| formula | symmetry | case | theory | remark | defect formation energy relative to the lowest-energy Mn site at the Co-rich limit where a native defect becomes spontaneous [eV] | defect formation energy relative to the lowest-energy Mn site at the Si-rich limit where a native defect becomes spontaneous [eV] | formation energy relative to the most stable Mn site, at the midpoint of the chemical potential range [eV] |
|---|---|---|---|---|---|---|---|
| cobalt disilicide (CoSi₂) | Fm3̄m, #225 | point defect Mn_Si | RPBE | not checked against measurements; it's magnetic in only some functionals | 1.01 | 1.46 | 1.24 |